First-principles data

At the GW (G0W0 from HSE06) level, SrTe3 (space group P4/mbm) (remark: doubtful: the cell's symmetry or starting geometry may have kept it from a lower structure) shows a computed smallest direct gap of 1.697 eV.
At the M06-2X level, CO2 (space group Pnma) (under 1 GPa pressure) shows a computed smallest direct gap of 11.16 eV.
According to HSE06, ZnAl2GeN4 (space group Pm) has a computed smallest direct gap of 2.963 eV.
According to SCAN0, MgNa2H4 (space group I4/mmm) (remark: doubtful: the cell isn't fully relaxed) has a computed smallest direct gap of 6.157 eV.
At the PBEsol level, Au4Se4Br3Cl (space group P1) shows a computed smallest direct gap of 0.731 eV.
At the HSE06 level, Mg4OTe3 (space group R3m) shows a computed smallest direct gap of 1.559 eV.
In experiments on unstrained ZnTe (cubic, F-43m), the band gap is 2.26 eV (300 K). According to WC, ZnTe (space group F-43m) (+0.75% biaxial strain in the (111) plane) has a computed smallest direct gap of 1.000 eV.
In experiments on La2Se3 (I-43d), the band gap is 2.3 eV. According to HSE06, La2Se3 (space group C2/c) has a computed smallest direct gap of 2.564 eV.
At the HISS+SOC level, Mg2Hg2S3Se (space group Pmm2) shows a computed smallest direct gap of 2.181 eV and a hole mass (harmonic mean over directions) of 0.463 m_e.
According to HSE06, Al2Ga3P2Sb3 (space group R3m) (+2.25% shear deformation between [11-20] and [1-100]) has a computed smallest direct gap of 0.695 eV, an energy relative to the unstrained cell of 1.765 meV/atom and a shear stress of 0.992 GPa.
As measured, ZnO (P63mc) has a band gap of 3.3 eV (298 K). According to HSE06, ZnO (space group P4_2/mnm) has a computed smallest direct gap of 2.499 eV.
Experimentally, MgSe (zinc blende, F-43m) at ambient pressure has a band gap of 4.05 eV (300 K). At the PBE0 level, rock-salt MgSe (space group Fm-3m) (at 1.5 GPa) shows a computed smallest direct gap of 4.384 eV.
At the DD-RSH-CAM level, SnCsP (space group R3m) shows a computed smallest direct gap of 1.059 eV.
At the PBEsol level, Hf2ZnCaO6 (space group Imm2) shows a computed smallest direct gap of 3.292 eV.
At the mBJ level, Pb4SSe2Te (space group P2/m) (biaxially strained by -0.8% in the (001) plane) shows a computed smallest direct gap of 0.732 eV.
At the SOGGA level, Al4CN2O (space group I-42m) shows a computed smallest direct gap of 2.308 eV.
According to LDA, KAsF6 (space group R-3) (+3% uniaxial deformation along [0001], cell otherwise fixed) has a computed smallest direct gap of 4.752 eV.
According to HSE06, Hg2Zn3SeTe4 (space group R3m) has a computed smallest direct gap of 0.453 eV.
At the HSEsol level, Mg3CaSe4 (space group Cm) (under 2 GPa pressure) shows a computed smallest direct gap of 2.715 eV.
At the evGW0@r²SCAN level, YSc5O9 (space group P3m1) shows a computed smallest direct gap of 5.959 eV.
At the DD-r²SCANH level, γ-Y2Si2O7 (space group P2_1/c) shows a computed smallest direct gap of 8.530 eV.
At the HSE06 level, two-layer pseudowollastonite (CaSiO3) (biaxially strained by +1% in the (001) plane) shows a computed smallest direct gap of 6.490 eV.
At the LDA level, YbCs2Cl4 (space group I4/mmm) (under 4.5 GPa pressure) (remark: 4f levels left out) shows a computed smallest direct gap of 5.145 eV.
According to PBEsol, ZnGe4O9 (space group C2) has a computed smallest direct gap of 2.205 eV.